Calculated properties

tetragonal DyBi2O4I (P4/mmm) by r²SCAN -> formation energy -2.11 eV per atom
tetragonal CsYSe4 (cesium yttrium selenide) (P4/nbm) by r²SCAN+rVV10 -> electrons per atom (filled shells, Cs 5p) 6.0, band centre from the valence band top (filled shells, Cs 5p) -9.19 eV, electrons per atom (filled shells, Y 4d) 1.8, electrons per atom (filled shells, Se 4p) 4.5, band centre from the valence band top (filled shells, Se 4p) -3.20 eV